r2SCAN+U run on BiCrAsO6 in C2, monoclinic finished: sizes of spin moments (with spin-orbit coupling, Cr) = 1.69 μB
r²SCAN run on Gd2Zn2SbAsO2 in P4mm, tetragonal finished: sizes of spin moments (with spin-orbit coupling, Gd) = 6.83 μB
r2SCAN+rVV10 run on Bi4VTe7 in P-3m1, trigonal finished: sizes of spin moments (with spin-orbit coupling, V) = 2.67 μB, net spin moment (with spin-orbit coupling) = 2.90 μB per formula unit
r²SCAN run on VPd9Bi2 in P4/mmm, tetragonal finished: sizes of spin moments (with spin-orbit coupling, V) = 1.89 μB